Calculations on an AlNaSe2(001) slab [C2/m, monoclinic] (5.6 Å film) with HISS yield an ionisation energy of 7.08 eV.
With HSE06, we obtain for GaIn6N7 [I-4m2, tetragonal] a ΔEf of 0.02 eV per atom.
Calculations on Al2GaAs3 [Cmc2_1, orthorhombic] with LDA (remark: doubtful: it includes the strain energy of another functional's geometry) yield a ΔEf of -0.40 eV per atom.
Calculations on an IrCsS2(11-20) slab [P6_3/mmc, hexagonal] (9.4 Å film) with PET-MAD-S 1.6 (machine-learned potential) yield a surface formation energy of 0.69 J/m^2.
With r2SCAN+D3(BJ)-ATM, we obtain for a Mo3RbSe3(0001) slab [P6_3/m, hexagonal] (6.7 Å film) a vacuum work function of 4.16 eV.
With PBEsol, we obtain for HfGeO4 [P4/nbm, tetragonal] an elastic stiffness c33 of 483.6 GPa, an elastic stiffness c44 of 47.91 GPa, a Poisson's ratio from the Hill-averaged bulk and shear moduli of 0.353, a polycrystalline longitudinal sound velocity of 6.341 km/s, a transverse wave speed cT in a polycrystalline solid of 3.023 km/s and a θD^el of 467.6 K.
Calculations on a NbTaO5(010) slab [P2_1/m, monoclinic] (7.7 Å film) with r²SCAN yield an ionisation energy of 6.79 eV.
Calculations on Sb at the Se position (3-fold site) in V2Se3 [P2_1/m, monoclinic] (1 in 18) with LDA (remark: doubtful: it includes the strain energy of another functional's geometry) yield a substitution energy E_sub of 1.75 eV.
Calculations on a Sc4SbBi3(010) slab [P2/c, monoclinic] (8.3 Å film) with HISS (remark: doubtful: it includes the strain energy of another functional's geometry) yield a surface formation energy of 0.99 J/m^2.
Calculations on a neutral Cu interstitial in Y5AgCu2 [I4/mcm] (32-atom cell, from the pure elements) with r2SCAN+D3(BJ) yield a ΔEf of 0.44 eV.
Calculations on Ti at the Ni position in In3Ni2 [P-3m1, trigonal] (1 in 12) with PBEsol yield an electronic DOS in a window of about ±0.4 eV centered on the Fermi energy of 0.430 states/eV per atom.
Calculations on Mo3Ti3Ge2Si [P31m, trigonal] with PBEsol yield an electronic DOS in a window of about ±0.4 eV centered on the Fermi energy of 0.787 states/eV per atom.